amorphous-phase InGaZnO4, O atom (bonded to 2 In and 1 Zn; 3.76 Å from the defect) at an O vacancy (charge 0; the missing O was bonded to 3 In and 1 Zn; nearest metals In at 1.5 Å, In at 2.0 Å, In at 2.4 Å, Zn at 2.5 Å and Zn at 3.1 Å) by r2SCAN (remark: such values missed their lab check; a learned potential made the glass) → nuclear quadrupole coupling constant C_Q of ¹⁷O 4.80 MHz, quadrupolar asymmetry 0.59